## TiN (100), bare, tetrakis(dimethylamido)hafnium adsorbed on a full inhibitor layer of trimethoxy(propyl)silane (bound by Si(nPr)(OMe)3 → SiC5H13O2* + CH3O*; 1.7 per nm²), less one molecule per cell,, 1.78 nm² cell
optB88-vdW//r²SCAN+rVV10 results
remark: not checked against measurements; its electronic state is in doubt
non-dissociative adsorption energy (negative if bound): -1.28 eV

## a-SiO$_2$ (4.1 OH/nm²), HfCl4 adsorbed on a full inhibitor layer of trimethoxy(propyl)silane (bound by Si(nPr)(OMe)3 + H* → SiC5H13O2* + CH4O; 2.8 per nm²), less one molecule per cell,, 1.45 nm² cell
optB88-vdW//r²SCAN+rVV10 results
remark: not checked against measurements; one patch of a glass that a learned potential made; the slab has a lower form
non-dissociative adsorption energy (negative if bound): -1.33 eV

## a-Si$_3$N$_4$ with 4.3 NH$_2$/nm² and 4.3 NH/nm², (cyclopentadienyl)tris(dimethylamido)hafnium adsorbed on a full inhibitor layer of acetylacetone (enol) (bound by Hacac + NH2* → C5H7O2* + NH3; 3.4 per nm²), 1.16 nm² cell
rev-vdW-DF2//r²SCAN+rVV10 results
remark: not checked against measurements; one patch of a glass that a learned potential made; the slab has a lower form
non-dissociative adsorption energy (negative if bound): -0.56 eV

## clean Mo(110) surface, bis(diethylamino)silane adsorbed on a full inhibitor layer of butanethiol (bound by BuSH → C4H9S* + ½ H2; 5.9 per nm²), 1.54 nm² cell
optB88-vdW//r²SCAN+rVV10 results
remark: not checked against measurements
non-dissociative adsorption energy (negative if bound): -0.72 eV

## a-HfO$_2$ (6.7 OH/nm²), methylsilane adsorbed, 1.19 nm² cell
ωB97M-V//r²SCAN+rVV10 results
remark: not checked against measurements; one patch of a glass that a learned potential made
non-dissociative adsorption energy (negative if bound): -0.66 eV

## a-Al$_2$O$_3$ (7.2 OH/nm²), hexanethiol adsorbed, 1.11 nm² cell
rev-vdW-DF2//r²SCAN+rVV10 results
remark: not checked against measurements; crowded by its periodic images; one patch of a glass that a learned potential made; the slab has a lower form
non-dissociative adsorption energy (negative if bound): -1.08 eV

## clean W(110) surface, (cyclopentadienyl)tris(dimethylamido)hafnium adsorbed on a full inhibitor layer of trimethoxy(propyl)silane (bound by Si(nPr)(OMe)3 → SiC5H13O2* + CH2O* + ½ H2; 2.0 per nm²), less one molecule per cell,, 1.48 nm² cell
optB88-vdW//r²SCAN+rVV10 results
remark: not checked against measurements; the reference layer relaxed to a lower form
non-dissociative adsorption energy (negative if bound): -1.66 eV

## Si(100)-(2×1) with two Cl per dimer, one on each dimer atom, SiH3Cl adsorbed, 1.18 nm² cell
rev-vdW-DF2//r²SCAN+rVV10 results
remark: not checked against measurements
non-dissociative adsorption energy (negative if bound): -0.19 eV

## bare Ru(0001), (1-ethyl-1,4-cyclohexadiene)(ethylbenzene)ruthenium adsorbed on a full inhibitor layer of bis(dimethylamino)dimethylsilane (bound by SiMe2(NMe2)2 → SiC6H17N2* + ½ H2; 1.9 per nm²), 1.57 nm² cell
r²SCAN+rVV10 results
remark: not checked against measurements
non-dissociative adsorption energy (negative if bound): -0.77 eV